Simulation summary

BEEF-vdW on rev-vdW-DF2 geometries gives an ordered monolayer of the thiol C10H5F17S (R-SH → RS* + H*, R = 1H,1H,2H,2H-perfluorodecyl, H* on a surface anion) on clean rutile GeO2(110) slab (packing density 2.24 molecules/nm², 2 per supercell) (remark: not checked against measurements; sensitive to the slab's thickness) an energy of reaction per attached molecule starting from the unfunctionalised substrate and the gas (negative if downhill) of -1.92 eV.
optB88-vdW on rev-vdW-DF2 geometries gives an ordered monolayer of the carboxylic acid C19H38O2 (R-COOH → RCOO* + H*, R = octadecyl, H* on a surface anion) on bare rutile SnO2(110) (4.66 molecules per nm², 2 per cell) (remark: not checked against measurements; sensitive to the slab's thickness; not every molecule is bonded to the surface; protons moved, so the layer isn't quite the equation's product) an energy of reaction per attached molecule starting from the unfunctionalised substrate and the gas (negative if downhill) of -4.03 eV.
optB88-vdW on rev-vdW-DF2 geometries predicts that an ordered monolayer of the thiol C6HF5S (R-SH → RS* + ½ H2, R = pentafluorophenyl) on unmodified TiN (100) surface (packing density 3.2 molecules/nm², 2 per supercell) (remark: not checked against measurements) has an energy of reaction per attached molecule starting from the unfunctionalised substrate and the gas (negative if downhill) of -1.92 eV.
BEEF-vdW on rev-vdW-DF2 geometries predicts that an ordered monolayer of the phosphonic acid C10H6F17O3P (R-PO(OH)2 → RPO3H* + H*, R = 1H,1H,2H,2H-perfluorodecyl, H* on a surface anion) on unmodified MgO (100) surface (packing density 3.79 molecules/nm², 2 per supercell) (remark: not checked against measurements; protons moved, so the layer isn't quite the equation's product; the molecules pull a cation off the surface, and may etch it) has an energy of reaction per attached molecule starting from the unfunctionalised substrate and the gas (negative if downhill) of -3.06 eV.